wurtzite-type GaN with lutetium substituted on 16.7% of the cation sites ((0001) film, biaxial strain ε = -3%, one quasi-random cation arrangement in a Ga40Lu8N48 cell) was studied in PBEsol (remark: not checked against measurements), where its longitudinal sound speed along c at open circuit equals 6.91 km/s.
Within r2SCAN+rVV10, wurtzite AlN with Mg on 16.7% of the cation sites and Ti on 16.7% of the cation sites ((0001) film at +1% biaxial strain, one quasi-random Al32Mg8Ti8N48 cell) (remark: not checked against measurements) is found to have a longitudinal sound speed along c at open circuit of 9.11 km/s.
wurtzite GaN ((0001) film at +2% biaxial strain) was studied in r2SCAN+rVV10 (remark: not checked against measurements), where its longitudinal sound speed along c at open circuit equals 7.91 km/s.
wurtzite AlN with Zn on 12.5% of the cation sites and compensating vacancies on 4.17% of the N sites (0 GPa, Al42Zn6N46 quasirandom supercell, single configuration) was studied in HSE06, where its longitudinal sound speed along c at open circuit equals 10.06 km/s.
wurtzite-type ZnO with magnesium substituted on 58.3% of the cation sites (0 GPa, Mg28Zn20O48 quasirandom supercell, single configuration) was studied in HSE06 (remark: not checked against measurements), where its longitudinal sound speed along c at open circuit equals 7.24 km/s.
wurtzite-type AlN with scandium substituted on 25% of the cation sites ((0001) film, biaxial strain ε = +1%, one quasi-random cation arrangement in an Al36Sc12N48 cell) was studied in LDA (remark: not checked against measurements), where its longitudinal sound speed along c at open circuit equals 8.92 km/s.
Within r2SCAN, wurtzite-structure GaN containing 8.33 at.% zinc and 4.17 at.% tantalum relative to total cations (0 GPa, Ga42Zn4Ta2N48 quasirandom supercell, single configuration) (remark: not checked against measurements) is found to have a longitudinal sound speed along c at open circuit of 7.67 km/s.
Within r2SCAN+rVV10, wurtzite-type Al0.67Sc0.33N with lanthanum substituted on 16.7% of the cation sites ((0001) film, biaxial strain ε = -1%, one quasi-random cation arrangement in an Al24Sc16La8N48 cell) (remark: not checked against measurements) is found to have a longitudinal sound speed along c at open circuit of 7.44 km/s.